ωB97M-V/SMD//B3LYP-D4 with no outer waters predicts that [Si(C2H4NO2)(OH)4]⁻ in aqueous solution (trigonal bipyramidal, singlet, ligand bound by 1 amine N; ligand, in any protonation state: glycinate) has a partial charge on Si from IAO population analysis of 1.86 e, an intrinsic atomic orbital charge on the glycinate ligand of -0.65 e, an average intrinsic atomic orbital (IAO) charge per OH ligand of -0.55 e and a max q_IAO(H) of 0.406 e.
ωB97M-V/SMD//B3LYP-D4 with no outer waters gives [SiO(C2H2O3)(OH)2]²⁻(aq) (tetrahedral, singlet, ligand bound by 1 alcohol O; ligand, in any protonation state: glycolate) a partial charge on Si from IAO population analysis of 1.84 e, an intrinsic atomic orbital charge on the glycolate ligand of -1.47 e, an average intrinsic atomic orbital (IAO) charge per OH ligand of -0.57 e, an IAO-derived charge on the oxo (=O) ligand of -1.24 e and a max q_IAO(H) of 0.408 e.
ωB97M-V/SMD//B3LYP-D4 with no outer waters predicts that aqueous [SiF3(OH)(H2O)] (trigonal bipyramidal, singlet) has a partial charge on Si from IAO population analysis of 2.07 e, a mean IAO ligand charge ⟨q(F)⟩ of -0.60 e, an IAO partial charge of the OH ligand of -0.48 e, a net IAO charge on the coordinated water molecule of 0.20 e and a max q_IAO(H) of 0.447 e.
ωB97M-V/SMD//B3LYP-D4 with no outer waters gives [Si(C2H3O2)2(OH)2](aq) (tetrahedral, singlet, ligand bound by 2 carboxyl O; ligand, in any protonation state: acetate) a partial charge on Si from IAO population analysis of 1.97 e, a mean intrinsic atomic orbital charge per acetate ligand of -0.52 e, an average intrinsic atomic orbital (IAO) charge per OH ligand of -0.46 e and a max q_IAO(H) of 0.436 e.